amorphous phase of InGaZnO4 (3 K/ps quench), O atom (of a hydroxyl; neighbours Ga at 1.84 Å (which has 4 O), In at 2.12 Å (5 O); H at 1.004 Å; 1.0 Å from the defect) at interstitial H (charge +1; as a hydroxyl; nearest metals Ga at 2.4 Å, In at 2.6 Å, Zn at 2.7 Å, Zn at 2.7 Å and Ga at 2.9 Å) by r²SCAN with a full core hole (remark: such values missed their lab check; a learned potential made the glass) => change in oxygen K-edge X-ray absorption onset energy from that of the same atom without the defect 2.74 eV, shift of the intensity-weighted mean energy of the O K-edge absorption vs. the same atom with the defect absent 1.26 eV